First-principles data

With r2SCAN, we obtain for Ba₃InO (Pm3̄m) (+1% biaxial strain in the (001) plane) an atomic volume of 33.7 Å³/atom.
With PET-OMAD-S (machine-learned potential), we obtain for As₂Ga₃InN₂ (Pm) an atomic volume of 17.4 Å³/atom.
With PBEsol, we obtain for AgCuNb₃ (I4mm) (remark: doubtful: it relaxed to a cell whose proportions differ from the given one's by over 8%) a computed energy gap of 0.00 eV.
Calculations on W3Cu (Pm-3n) with LDA yield a N(E) within ~0.2 eV of EF of 0.724 states/eV per atom.